Pb2Ta2O7 in Ima2, (112) surface
functional: r2SCAN+rVV10
surface energy: 1.02 J/m2

sodium orthotantalate in Pmn21, no. 31, (230)-oriented surface
functional: r²SCAN
surface energy: 0.43 J/m2

NiPtBe2 in Fm-3m, no. 225, (110)-oriented surface, NSP calculation
functional: r²SCAN
surface energy: 2.11 J/m2

Rh2Pd6ZnIn7 in Fd-3m, no. 227, (211)-oriented surface
functional: r2SCAN+rVV10
surface energy: 1.43 J/m2

Ca2Sb2O7 in Imma, (110) surface
functional: r²SCAN
surface energy: 1.34 J/m2

KBa4Sr3Ir4Ta4O24 in P-43m, no. 215, (211)-oriented surface
functional: r²SCAN
surface energy: 1.55 J/m2

Lu5Co4Ge10 in P4/mbm, (111) surface, no spin
functional: r²SCAN
surface energy: 1.54 J/m2

Y3AsSe3 in Pm-3m, no. 221, (310)-oriented surface
functional: r2SCAN+rVV10
remark: may be polar
surface energy: 0.91 J/m2